- ZnInAlO4 (Imma): DFT (PBEsol) formation energy -2.09 eV/atom
- (110) TaVC2 surface (P4/mmm), 6.5 Å thick: PW91 density of states within about 0.2 eV of the Fermi level 0.647 states/eV per atom
- SnGeSi2O8 (C2): DFT (PBEsol) energy of mixing from GeSiO4 and SnSiO4 in the C2221 structure 0.574 meV/atom
- HfZrC2 (P4/mmm), (110) surface, 9.2 Å film: DFT-LDA density of states within about 0.2 eV of the Fermi level 0.186 states/eV per atom
- In3Ga3Se4Te2 (Cm), sheet, 1 layer: PBE+D3(BJ) cleavage energy 0.31 J/m2
- InGaAs2 (P3m1): PBE+D3(BJ) calculated gap between filled and empty levels 0.000 eV
- cubic gallium phosphide: r2SCAN meta-GGA calculated widest gap near the Fermi level 1.925 eV, calculated gap between filled and empty levels 1.925 eV [measured: band gap = 2.25 eV (zincblende, 300 K)]
- (11-20) TaNbC2 surface (P-6m2), 6.0 Å thick: PET-MAD-S 1.6 (machine-learned potential) surface energy 2.84 J/m2
- (11-20) GaAlPAs surface (P3m1), 3.9 Å thick: r2SCAN meta-GGA surface energy 0.66 J/m2
- rock-salt LiCl (Fm-3m), (110) surface, 19.7 Å film: DFT (PBE) electron affinity 1.53 eV
- (110) cubic indium arsenide surface (F-43m), 10.9 Å thick: PET-MAD-S 1.6 (machine-learned potential) surface energy 0.57 J/m2 [measured: surface energy = 0.43 J/m² (single crystal, (110) face, indentation)]
- (010) NiCu5 surface (C2/m), 15.1 Å thick: DFT (PBEsol) surface energy 1.95 J/m2